Calculated properties

crystal & space group & system & method & result \\
\hline
Fe3Co8Pd & P2/m & +2% biaxial strain in the (010) plane & DFT-PBEsol & a-axis length 5.102 angstrom; b 3.421 angstrom; lattice constant c 8.061 angstrom; ρ 9.273 g cm⁻³; average nearest-neighbour interatomic distance 2.459 angstrom; shortest Pd nearest-neighbour distance 2.547 angstrom \\
monoclinic SnCdAu$_{10}$ & C2, #5 & +1.5% biaxial strain in the (001) plane & DFT-PBEsol & a-axis length 10.15 angstrom; b 5.222 angstrom; lattice constant c 8.546 angstrom; ρ 16.92 g cm⁻³; average nearest-neighbour interatomic distance 2.832 angstrom; shortest Cd nearest-neighbour distance 2.825 angstrom \\